Computed values

PBE0-D3(BJ)//ωB97X-D3(BJ) gives the gas-phase ion-pair formation e⁻ + HfCp2(NH2)2 → HfCp2(NH2)⁺ + NH2⁻ + e⁻ (remark: not checked against measurements) a thermodynamic threshold (T = 0 K) of 8.33 eV. r2SCAN-D4//ωB97X-D3(BJ) predicts that the gas-phase dissociative electron attachment e⁻ + PMe2(SMe) → PMe(SMe) + CH3⁻ (remark: not checked against measurements) has a thermodynamic threshold (T = 0 K) of 2.72 eV.